According to DFT (LDA), In2GaAlP2As2 (P1) (remark: doubtful: it includes the strain energy of another functional's geometry) has an energy relative to the Pm order with 62% unlike pairs of 0.416 meV/atom.